[ωB97M-V//PBE0-D3(BJ)] gas-phase reaction Rh(hfac)(CO)2 + H2 → RhH(CO)2 + Hhfac, hfac: hexafluoroacetylacetonato (remark: not checked against measurements): ΔrH(298 K) = 155.9 kJ mol⁻¹, ΔG_r at 298 K and 1 bar = 128 kJ mol⁻¹, ΔG_r at 500 K and 1 bar = 108 kJ mol⁻¹, ΔG_r at 700 K and 1 bar = 90 kJ mol⁻¹
[r²SCAN-D4//ωB97X-D3(BJ)] the gas-phase abstraction ReCl5 + H → ReCl4 + HCl (remark: the same calculation in ωB97M-V missed its lab check on transition metals' reaction enthalpies; strong spin-orbit coupling is left out): reaction enthalpy ΔH_r (298 K) = -147.0 kJ mol⁻¹
[PW6B95-D3(BJ)//ωB97X-D3(BJ)] gas-phase protolytic ligand exchange between RhCl(CO)₂ and HN(CH₃)₂ forming Rh(N(CH₃)₂)(CO)₂ and HCl (remark: the same calculation in ωB97M-V missed its lab check on transition metals' reaction enthalpies): reaction enthalpy ΔH_r (298 K) = 67.5 kJ mol⁻¹
[ωB97M(2)//PBE0-D3(BJ)] gas-phase reaction Mg(OMe)2 + H2O → Mg(OH)(OMe) + MeOH (remark: not checked against measurements): ΔrH(298 K) = -0.7 kJ mol⁻¹
[r²SCAN-D4//ωB97X-D3(BJ)] reaction of MoCl₄ with HCOOH to form Mo(HCOO)Cl₃ and HCl in the gas phase (remark: the same calculation in ωB97M-V missed its lab check on transition metals' reaction enthalpies): reaction enthalpy ΔH_r (298 K) = 12.1 kJ mol⁻¹
[RPBE//PBE0-D3(BJ)] gas-phase reaction SiBr2I2 → SiBr2 + I2 (remark: not checked against measurements): heat of reaction, ΔH, at 298 K = 223.7 kJ mol⁻¹
[CCSD(T)//PBE0-D3(BJ)] the gas-phase reaction SbH3 + HF → SbH2F + H2 (remark: not checked against measurements): ΔrH(298 K) = -8.5 kJ mol⁻¹
[ωB97M-V//PBE0-D3(BJ)] gas-phase reaction Sn(iPr)(NMe2)3 → SnH(NMe2)3 + propene (remark: not checked against measurements): ΔrH(298 K) = 101.8 kJ mol⁻¹, ΔG_r at 298 K and 1 bar = 49 kJ mol⁻¹, ΔG_r at 500 K and 1 bar = 10 kJ mol⁻¹, ΔG_r at 700 K and 1 bar = -28 kJ mol⁻¹
[r²SCAN-D4//PBE0-D3(BJ)] gas-phase reaction SiH3(NsBu2) + HF → SiH2F(NsBu2) + H2: ΔrH(298 K) = -151.1 kJ mol⁻¹
[ωB97M-V//ωB97X-D3(BJ)] ligand-exchange pathway from NbI₅ + BH₃ to NbHI₄ + BH₂I in the gas phase (remark: not checked against measurements): reaction enthalpy ΔH_r (298 K) = -3.8 kJ mol⁻¹, Gibbs free energy of the products relative to the reactants at 100 °C and 1 bar = -13.6 kJ mol⁻¹, Gibbs free energy of the products relative to the reactants at 200 °C and 1 bar = -16.6 kJ mol⁻¹, Gibbs free energy of the products relative to the reactants at 300 °C and 1 bar = -19.6 kJ mol⁻¹, Gibbs free energy of the products relative to the reactants at 400 °C and 1 bar = -22.7 kJ mol⁻¹
[ωB97M-V//PBE0-D3(BJ)] the gas-phase reaction AlH3(NMe3) + NH3 → AlH2(NH2)(NMe3) + H2 (remark: not checked against measurements): ΔrH(298 K) = -66.4 kJ mol⁻¹, ΔG_r at 298 K and 1 bar = -60 kJ mol⁻¹, ΔG_r at 500 K and 1 bar = -56 kJ mol⁻¹, ΔG_r at 700 K and 1 bar = -54 kJ mol⁻¹
[optB88-vdW//PBE0-D3(BJ)] gas-phase reaction CH3NC(CH3)NCO → CH3NC(CH3)N + CO (remark: not checked against measurements; a species has a lower, rearranged form): heat of reaction, ΔH, at 298 K = 331.2 kJ mol⁻¹
[ωB97M-V//PBE0-D3(BJ)] gas-phase reaction ZnMe(OiPr) → ZnHMe + Me2CO (remark: not checked against measurements): ΔrH(298 K) = 86.7 kJ mol⁻¹, ΔG_r at 298 K and 1 bar = 41 kJ mol⁻¹, ΔG_r at 500 K and 1 bar = 9 kJ mol⁻¹, ΔG_r at 700 K and 1 bar = -24 kJ mol⁻¹
[r²SCAN-D4//PBE0-D3(BJ)] gas-phase reaction AlCl3 → AlCl2 + Cl (remark: not checked against measurements): heat of reaction, ΔH, at 298 K = 473.1 kJ mol⁻¹
[ωB97M(2)//PBE0-D3(BJ)] the gas-phase reaction V(OiPr)4 + H2O → V(OH)(OiPr)3 + iPrOH (remark: not checked against measurements): ΔrH(298 K) = 20.5 kJ mol⁻¹
[PBE0-D3(BJ)//ωB97X-D3(BJ)] the gas-phase ligand exchange SiH2Cl2 + SiH3N(CH3)2 → SiHCl2N(CH3)2 + SiH4 (remark: not checked against measurements): reaction enthalpy ΔH_r (298 K) = -33.3 kJ mol⁻¹
[r²SCAN-D4//ωB97X-D3(BJ)] ligand-exchange pathway from GaF₃ + AlCl₃ to GaClF₂ + AlCl₂F in the gas phase (remark: not checked against measurements): reaction enthalpy ΔH_r (298 K) = -58.1 kJ mol⁻¹
[PBE0-D3(BJ)//ωB97X-D3(BJ)] the gas-phase ligand exchange CuCl + Si2H6 → CuH + SiH3SiH2Cl (remark: not checked against measurements): reaction enthalpy ΔH_r (298 K) = 32.4 kJ mol⁻¹
[optB88-vdW//PBE0-D3(BJ)] gas-phase reaction Ir(CH2CHCHCH2)Cp → Ir(CH2CHCHCH2) + Cp (remark: not checked against measurements): heat of reaction, ΔH, at 298 K = 477.2 kJ mol⁻¹
[PBE0-D3(BJ)] gas-phase reaction BHI2 → BHI + I (remark: not checked against measurements): heat of reaction, ΔH, at 298 K = 340.0 kJ mol⁻¹, entropy of reaction at 298 K and 1 bar = 133 J/(mol K)
[CCSD(T)//PBE0-D3(BJ)] the gas-phase reaction Al(CH3CH(CH2)CH3)2(MeCp) → Al(CH3CH(CH2)CH3)(MeCp) + CH3CH(CH2)CH3 (remark: not checked against measurements): heat of reaction, ΔH, at 298 K = 308.9 kJ mol⁻¹
[r²SCAN-D4//ωB97X-D3(BJ)] the gas-phase ligand exchange NbBr5 + SiH3N(CH3)2 → Nb(N(CH3)2)Br4 + SiH3Br (remark: not checked against measurements): reaction enthalpy ΔH_r (298 K) = -41.8 kJ mol⁻¹
[r²SCAN-D4//PBE0-D3(BJ)] gas-phase reaction AsH2(NEtMe) → AsH + HNEtMe (remark: not checked against measurements): ΔrH(298 K) = 121.3 kJ mol⁻¹
[PBE0-D3(BJ)] the gas-phase reaction SiH3F → SiHF + H2 (remark: not checked against measurements): heat of reaction, ΔH, at 298 K = 212.2 kJ mol⁻¹, entropy of reaction at 298 K and 1 bar = 131 J/(mol K)